{"compound": "B2 TiRu", "space_group": "Pm-3m", "system": "Cu substituting for Ti, 12.5% Cu", "method": "r2SCAN-L", "near-Fermi-level density of states (DOS, window half-width ≈ 0.4 eV) [states/eV per atom]": 0.604}
{"compound": "HfTaNb6", "space_group": "Amm2, orthorhombic", "method": "hybrid DFT (HSE06)", "near-Fermi-level density of states (DOS, window half-width ≈ 0.4 eV) [states/eV per atom]": 1.038, "Hill shear modulus [GPa]": 38.74, "VRH Young's modulus [GPa]": 107.9, "Hill-averaged Poisson ratio": 0.393}
{"compound": "Ti4WGe3", "space_group": "C2/c, monoclinic", "system": "V_Ge^{×} center (next to 8 Ti and 2 W), 32-atom supercell", "method": "DFT (PBEsol)", "remark": "doubtful: it relaxed to a cell whose proportions differ from the given one's by over 8%", "near-Fermi-level density of states (DOS, window half-width ≈ 0.4 eV) [states/eV per atom]": 0.878}
{"compound": "V6Pd3NiAg2", "space_group": "C2/m, monoclinic", "method": "DFT (PBEsol)", "near-Fermi-level density of states (DOS, window half-width ≈ 0.4 eV) [states/eV per atom]": 1.040, "Hill shear modulus [GPa]": 80.25, "VRH Young's modulus [GPa]": 212.1, "highest Γ-point phonon frequency of the simulation cell [1/cm]": 275.7, "excess enthalpy over a mechanical mixture of P4/mmm V2PdAg and P4/mmm V2PdNi [meV/atom]": 8.246, "Hill-averaged Poisson ratio": 0.321}
{"compound": "A7 Sb", "method": "DFT (r2SCAN)", "remark": "doubtful: the k-mesh, or the interpolation on it, may be too coarse", "near-Fermi-level density of states (DOS, window half-width ≈ 0.4 eV) [states/eV per atom]": 0.131}
{"compound": "Ti3Ir2NiInAl2", "space_group": "Amm2, orthorhombic", "system": "V_Ti^{×} center (site 1 of 2), 27-atom supercell", "method": "DFT (PBEsol)", "near-Fermi-level density of states (DOS, window half-width ≈ 0.4 eV) [states/eV per atom]": 0.573}
{"compound": "In5Te6", "space_group": "C2/m, monoclinic", "system": "V_Te^{×} center (site 1 of 2), 33-atom supercell", "method": "DFT (r2SCAN)", "near-Fermi-level density of states (DOS, window half-width ≈ 0.4 eV) [states/eV per atom]": 0.331}
{"compound": "CaY3Ag4", "space_group": "P4/mmm", "method": "hybrid DFT (HSE06)", "near-Fermi-level density of states (DOS, window half-width ≈ 0.4 eV) [states/eV per atom]": 0.599}
{"compound": "HfPd9Bi2", "space_group": "P4/mmm, tetragonal", "system": "Hf_i^{×} center, 24-atom supercell", "method": "DFT (PBEsol)", "near-Fermi-level density of states (DOS, window half-width ≈ 0.4 eV) [states/eV per atom]": 0.504}
{"compound": "InBi", "space_group": "P4/nmm, tetragonal", "system": "Lu_In center, doped with 25% lutetium", "method": "LDA (VWN)", "near-Fermi-level density of states (DOS, window half-width ≈ 0.4 eV) [states/eV per atom]": 0.515}
{"compound": "CaLa2Zn3", "space_group": "P4/mmm, tetragonal", "system": "Cd_Zn center (next to 4 Ca and 4 La), 1-in-12 replacement", "method": "TASK", "near-Fermi-level density of states (DOS, window half-width ≈ 0.4 eV) [states/eV per atom]": 0.654}
{"compound": "Pd3Sn4", "space_group": "P-1, triclinic", "method": "DFT (PBEsol)", "near-Fermi-level density of states (DOS, window half-width ≈ 0.4 eV) [states/eV per atom]": 0.386}
{"compound": "Si2C", "space_group": "I4_1/amd, tetragonal", "system": "N_C center, 1-in-10 replacement", "method": "GFN1-xTB (tight binding)", "near-Fermi-level density of states (DOS, window half-width ≈ 0.4 eV) [states/eV per atom]": 0.134}
{"compound": "Ca2RuNiGe2", "space_group": "P-4m2, tetragonal", "method": "r2SCAN+rVV10", "near-Fermi-level density of states (DOS, window half-width ≈ 0.4 eV) [states/eV per atom]": 0.574}
{"compound": "In7GeN6As2", "space_group": "Pmm2, orthorhombic", "system": "far configuration", "method": "DFT-LDA", "near-Fermi-level density of states (DOS, window half-width ≈ 0.4 eV) [states/eV per atom]": 0.121}
{"compound": "AuSn2Sb", "space_group": "R3m, rhombohedral", "system": "V_Sn^{×} center (site 1 of 2), 28-atom supercell", "method": "DFT (r2SCAN)", "near-Fermi-level density of states (DOS, window half-width ≈ 0.4 eV) [states/eV per atom]": 0.455}